HISS gives a B substitutional on Ga in α-GaN (net spin 1 μB at charge +1 and 0 μB at charge 0) (remark: this method missed its lab check) a (0/+1) level relative to the valence band maximum of 0.63 eV and a (0/+1) level's depth below the conduction band minimum of 3.43 eV.